{"formula": "CoPt3Ni2Si3", "sg": "P3m1", "xc": "DFT (r2SCAN)", "remark": "doubtful: it includes the strain energy of another functional's geometry", "formation energy from the elements [eV/atom]": -0.30}
{"formula": "monoclinic Sn2GeSi3N8", "sg": "Pm, #6", "xc": "SevenNet-0 (machine-learned potential)", "formation energy from the elements [eV/atom]": -0.45}
{"formula": "trigonal GeTi2C2Sn", "sg": "P3m1, #156", "xc": "DFT (PBEsol)", "remark": "doubtful: it includes the strain energy of another functional's geometry", "formation energy from the elements [eV/atom]": 0.22}
{"formula": "orthorhombic Al3PAs2", "sg": "Imm2, #44", "xc": "SevenNet-0 (machine-learned potential)", "formation energy from the elements [eV/atom]": -0.55}
{"formula": "trigonal ordered Mg0.2Zn0.8O", "sg": "P3m1, #156", "case": "ordered P3m1 structure with 20% unlike-atom pairs", "xc": "DFT (PBE)", "remark": "doubtful: it includes the strain energy of another functional's geometry", "formation energy from the elements [eV/atom]": -1.63}
{"formula": "orthorhombic copper(I) tetrafluoroborate", "sg": "Cmcm, #63", "xc": "DFT (PBE)", "formation energy from the elements [eV/atom]": -2.18}
{"formula": "monoclinic PdNi3Ge2Si2", "sg": "Pm, #6", "xc": "rev-vdW-DF2", "remark": "doubtful: it includes the strain energy of another functional's geometry", "formation energy from the elements [eV/atom]": -0.40}
{"formula": "trigonal SnPt2Te6", "sg": "P-3m1, #164", "xc": "r2SCAN+rVV10", "remark": "doubtful: it includes the strain energy of another functional's geometry", "formation energy from the elements [eV/atom]": -0.34}